Computed values

Calculations on the initial uptake of tetrakis(dimethylamido)zirconium after the inhibitor acetylacetone (enol) (100 Pa; a layer with a one-molecule gap in each cell wherever it stays) on bare W(110) versus amorphous SiO2 with 4.1 OH per nm² (precursor at 10 Pa) with transition-state theory on optB88-vdW//r²SCAN+rVV10 (no better than guessing on published processes) (remark: r2SCAN+rVV10 missed its lab check on sticking probabilities; first steps on ideal surfaces, not a film's selectivity; one patch of a glass that a learned potential made; the slab has a lower form; this approach missed its lab check on selectivity; uptake on SiO2 may be too high; uptake on W(110) is rough) yield a log10(R_W(110)/R_SiO2) for uptake at 150 °C of -4.3, a log10(R_W(110)/R_SiO2) for uptake at 250 °C of -5.6 and a log10(R_W(110)/R_SiO2) for uptake at 350 °C of -6.4.